Simulation summary

formula, space group, theory, remark, magnetic moment [μB/atom]
matlockite-type BaBrF, "P4/nmm, tetragonal", r2SCAN+rVV10, -, 0.00
Sc5NS4, "Immm, orthorhombic", r2SCAN+rVV10, -, 0.00
La2MoO6, "I-42m, tetragonal", r2SCAN+rVV10, -, 0.00
Ni3ZnGa3, "Ia-3d, cubic", DFT-r2SCAN, -, 0.00
SrSiF6, "R-3, rhombohedral", DFT-r2SCAN, -, 0.00
Mg2BiN, Cmcm, DFT-r2SCAN, -, 0.00
PdAu3, "I4/mmm, tetragonal", r2SCAN+rVV10, -, 0.00
chalcopyrite ZnGeSb2, I-42d, HSE06+D3, -, 0.00
SrY2Se3, "P-3m1, trigonal", DFT-r2SCAN, -, 0.00
AgMg2GaS4, "I-42m, tetragonal", DFT-HSE06, -, 0.00
Rb(O2)3, C2/c, DFT-r2SCAN, -, 0.00
ZrVW, "Imma, orthorhombic", r2SCAN+rVV10, the magnetic order is undecided, 0.00
Pt7CrN16, "R-3, rhombohedral", DFT-r2SCAN, -, 0.12
HgO2, "C2/m, monoclinic", DFT-HSE06, -, 0.00
La9Ni5O19, "Fmm2, orthorhombic", DFT-r2SCAN, the magnetic order is undecided, 0.03
LiCa7V8O16, C2/m, DFT-r2SCAN, -, 0.00
cubic AlAs, -, r2SCAN+D4, -, 0.00
Mg5SeS4, I4/mmm, DFT-r2SCAN, -, 0.00
Ho5GaS4, "I4/m, tetragonal", DFT-r2SCAN, 4f moments left out, 0.00
La3TlO, "Pm-3m, cubic", r2SCAN+rVV10, -, 0.00
Na3Au2Sn, "Fd-3m, cubic", DFT-r2SCAN, -, 0.00
ZrNbRh6, "P63/mmc, hexagonal", DFT-r2SCAN, -, 0.00
LuMg2Ir, "Cmcm, orthorhombic", DFT-r2SCAN, -, 0.00
Li3LaAs2, P-3m1, r2SCANh, -, 0.00
Hf2NbB6, "P6/mmm, hexagonal", DFT-r2SCAN, -, 0.00
Cu2HgIn2S5, "Cm, monoclinic", r2SCAN+rVV10, -, 0.00
CuCdGaS3, "Cm, monoclinic", DFT-r2SCAN, -, 0.00
Be16Si16BiAs31, "C2, monoclinic", HSEsol, -, 0.00
Ca3SnTe4, "R-3m, rhombohedral", DFT-r2SCAN, -, 0.00
LiCaAlN2, "P21/c, monoclinic", DFT-r2SCAN, -, 0.00
SmMgPt, "P-62m, hexagonal", DFT-r2SCAN, 4f moments left out, 0.00
Tl3TaTe4, "I-43m, cubic", DFT-r2SCAN, -, 0.00